Calculated properties

formula  space group  system  functional  remark  surface energy per unit area [J/m^2]
In16SnSe8S15  Cm  (110) surface  r²SCAN  perhaps lowered by a distortion  0.35
HgZn$_2$Si$_3$As$_6$  Fdd2, orthorhombic  (011) surface  r²SCAN  -  0.78